Calculated properties

* second intermediate along the pathway by which H3PO4 breaks the Hf–O bond of Hf(OH)3-OHf(OH)3 (a cluster representing HfO2) in water, 1 further explicit water, etchant at 1 mol/L, a path on which the metal first binds the new group; at this point: with the bond whole and a new group other than water on the metal: ωB97M-V/SMD//B3LYP-D4 Wiberg bond index (WBI) for the Hf-O bond to the departing group 0.38, IAO charge on the central Hf atom 1.79 e, IAO partial charge of the leaving oxygen atom -0.81 e
* second intermediate along the reaction coordinate for Hf–O cleavage by HF2⁻ in water (HfO2 modeled as a Hf(OH)3-OHf(OH)3 cluster), no further explicit waters, etchant at 1 mol/L, a path on which the metal first binds the new group; at this point: with the bond whole and a new group other than water on the metal: ωB97M-V/SMD//B3LYP-D4 Wiberg bond index (WBI) for the Hf-O bond to the departing group 0.88
* third transition state in the aqueous cleavage of the Hf-O bond of HfF3-OSi(OH)3 (a cluster model of a silicate of Hf) by HCl, 3 further explicit waters, etchant at 1 mol/L, its parts already together, a path on which the metal first binds the new group; at this point: Hf-O breaks: ωB97M-V/SMD//B3LYP-D4 Wiberg bond index (WBI) for the Hf-O bond to the departing group 0.11, IAO charge on the central Hf atom 1.77 e, IAO partial charge of the leaving oxygen atom -0.88 e
* the first transition state in the aqueous cleavage of the Hf-O bond of HfF3-OSi(OH)3 (a cluster model of a silicate of Hf) by H3PO4, 3 further explicit waters, etchant at 1 mol/L, a path on which the metal first binds the new group; at this point: Hf-O forms: ωB97M-V/SMD//B3LYP-D4 Wiberg bond index (WBI) for the Hf-O bond to the departing group 0.70, IAO charge on the central Hf atom 1.88 e, IAO partial charge of the leaving oxygen atom -0.98 e, WBI of the forming Hf–O bond 0.04
* the third transition state in the aqueous cleavage of the Hf-O bond of Hf(OH)3-OY(OH)2(H2O) (a cluster model of doped or mixed HfO2) by HF2⁻, 3 further explicit waters, etchant at 1 mol/L, a path on which the metal first binds the new group; at this point: Hf-O breaks: ωB97M-V/SMD//B3LYP-D4 Wiberg bond index (WBI) for the Hf-O bond to the departing group 0.12, IAO charge on the central Hf atom 1.76 e, IAO partial charge of the leaving oxygen atom -0.85 e
* the third intermediate in the aqueous cleavage of the Hf-O bond of Hf(OH)3-OHf(OH)3 (a cluster model of HfO2) by HO2⁻ (keeping its O-O bond), 3 further explicit waters, etchant at 1 mol/L, a path on which the metal first binds the new group; at this point: with the bond whole and a new group other than water on the metal: ωB97M-V/SMD//B3LYP-D4 Wiberg bond index (WBI) for the Hf-O bond to the departing group 0.46, IAO charge on the central Hf atom 1.66 e, IAO partial charge of the leaving oxygen atom -0.82 e